{"compound": "monoclinic ZrO2", "space_group": "P21/c", "system": "Cl on O's site, charge +1, on the O site with 3 Zr at 2.05 to 2.16 Å", "method": "r²SCAN", "average Bader charge of 2 Zr atoms 2.4 Å from the defect center [e]": 2.59, "q_Bader(Zr) for one atom 2.6 Å from the defect center [e]": 2.63, "q_Bader(O) for one atom 2.6 Å from the defect center [e]": -1.29, "Bader charge on a single O atom at 2.7 Å from the defect centre, the lower of 2 distinct values there [e]": -1.36, "O QTAIM charge (single atom, 2.7 Å from the defect centre, higher-valued of 2 site types there) [e]": -1.30, "average Bader charge of 2 O atoms 2.8 Å from the defect center [e]": -1.33}